| formula | space group | functional | bulk modulus [GPa] |
|---|---|---|---|
| AuKO$_2$ | Pmmm | r2SCAN | 57 |
| Ca2LaY5Te8 | C2/m | r2SCAN+rVV10 | 60 |
| ZrSc$_2$N$_3$ | P6$_3$/mmc | r2SCAN | 228 |
| Ti4GeB4N | P63/mmc | r2SCAN | 220 |
| RhTe$_3$ | P2$_1$/c | r2SCAN+rVV10 | 64 |
| Ga$_2$ZnGeAs$_4$ | I$\bar{4}$2m | r2SCAN | 71 |
| Ni$_4$Co$_3$Si$_{13}$As | R3 | r2SCAN | 171 |
| CsAlS2 | C2/c | r2SCAN | 17 |
| GdRu2Sb | Fm-3m | r2SCAN | 167 |
| CsKPdC2 | P3m1 | r2SCAN | 33 |
| rocksalt SnP | Fm$\bar{3}$m | r2SCAN | 82 |
| GaScBiO$_4$ | R$\bar{3}$m | r2SCAN | 160 |
| Pt$_3$BaO$_4$ | Pm$\bar{3}$n | r2SCAN | 184 |
| AgP$_2$ | P2$_1$/c | r2SCAN+rVV10 | 77 |
| BiMgCs | P2$_1$3 | r2SCAN | 18 |
| BeCaSi | P6$_3$/mmc | r2SCAN+rVV10 | 67 |